triclinic Mg$_2$Ga$_3$Al$_2$ in P$\bar{1}$; r2SCAN; E$_{form}$: 0.03 eV atom⁻¹
tetragonal Ni$_2$IrGa in P4/mmm; r2SCAN; Ni 3d electron count per atom (filled states): 8.8; Ni 3d-band center vs. E$_F$ (occupied states): -1.86 eV; Ir 5d electron count per atom (filled states): 8.1; Ir 5d-band center vs. E$_F$ (occupied states): -3.09 eV; Ga 4s electron count per atom (filled states): 1.2; Ga 4s-band center vs. E$_F$ (occupied states): -7.83 eV
monoclinic YPu$_2$F$_8$ in C2/m; r2SCAN; magnetization M: 1.00 Bohr magnetons per atom
Na6Mn2V4O15 in P2/c; r2SCAN+U; distance to the convex hull: 7 meV/atom; crystallographic density D$_x$: 3.31 g cm⁻³
orthorhombic Ca$_5$Mg in Cmmm; r2SCAN; reflectance at a wavelength of 450 nm: 67 %; reflectance at a wavelength of 550 nm: 76 %; reflectance at a wavelength of 633 nm: 78 %; reflectance at a wavelength of 650 nm: 78 %
C6H4CdN4S2 in P21/m; r2SCAN+rVV10; electron effective mass m*: 5.10 m0
Mg2Tl in P-62m; r2SCAN; DOS at E$_F$ with SOC: 0.34 per eV per atom
orthorhombic KBeScTe$_3$ in Cmcm; r2SCAN+rVV10 shifted to the HSE06 gap; computed energy difference ΔE (absorption onset minus band gap): 0.15 eV; E$_{onset}$ (direct absorption, α = 10/μm): 2.31 eV; α$_{direct}$ at λ = 589 nm: 4.5 per μm; photovoltaic efficiency limit of a 0.5 μm film from direct optical transitions: 25.3 %
CaMo2Si2C in P4/mmm; r2SCAN; Mo 4d electron count per atom (filled states): 5.3; Mo 4d-band center vs. E$_F$ (occupied states): -3.08 eV; Si 3p electron count per atom (filled states): 3.0; Si 3p-band center vs. E$_F$ (occupied states): -3.41 eV; C 2p electron count per atom (filled states): 3.2; C 2p-band center vs. E$_F$ (occupied states): -4.28 eV
monoclinic Bi$_3$Te$_4$O$_{10}$Cl$_5$ in C2/m; r2SCAN+rVV10; E$_{form}$: -1.25 eV atom⁻¹
orthorhombic PdZn$_2$In in Cmcm; r2SCAN; average partial charge on palladium by Bader partitioning: -0.78 e; average partial charge on zinc by Bader partitioning: 0.18 e; average partial charge on indium by Bader partitioning: 0.42 e
monoclinic C$_5$HN$_7$ in P2$_1$/c; r2SCAN+rVV10 shifted to the HSE06 gap; principal refractive index at 589 nm (5° from a): 1.61; refractive index at 589 nm approximately along c*: 1.95; RI at 589 nm (along b): 2.21
tetragonal MnFeRh$_4$Ga$_2$ in P4/mmm; r2SCAN; Ga 4s electron count per atom (filled states): 1.2; Ga 4s-band center vs. E$_F$ (occupied states): -7.49 eV; Ga 4p electron count per atom (filled states): 2.3; Ga 4p-band center vs. E$_F$ (occupied states): -4.03 eV
Pb2CoWO6 in C2/m; r2SCAN+U; W 5d electron count per atom (filled states): 3.0; VBM-referenced center of mass of the occupied W 5d partial DOS: -4.81 eV; O 2p electron count per atom (filled states): 5.0; VBM-referenced center of mass of the occupied O 2p partial DOS: -2.96 eV
triclinic C$_{24}$H$_{31}$KN$_4$O$_{16}$ in P$\bar{1}$; r2SCAN+rVV10; C–H nearest-neighbor distance: 1.08 Å; O–H nearest-neighbor distance: 1.20 Å; O–N nearest-neighbor distance: 1.23 Å; C–O nearest-neighbor distance: 1.29 Å; minimum C–C interatomic distance: 1.37 Å; K–O nearest-neighbor distance: 2.69 Å
AlY4SbS9 in Aea2; r2SCAN; distance to the convex hull: 0.0 meV/atom; cohesive energy: 5.16 eV atom⁻¹; crystallographic density D$_x$: 3.98 g cm⁻³; formation energy with SOC: -1.873 eV atom⁻¹